DFT results

Task: estimate the DFT-PBE result for a Br atom occupying a S lattice site in a sheet of WS2 (substitution level 1/24).
Answer: length of lattice vector a 3.195 Å, vertical distance between the top and bottom atoms 3.457 Å, average distance from the dopant site to its 3 nearest neighbors 2.669 Å and change in the in-plane area per atom 0.559 %

Q: What does DFT-PBEsol give for AlGa5As6 [P1]?
A: The length of lattice vector a is 4.028 Å, the b is 6.963 Å and the lattice parameter c is 10.63 Å.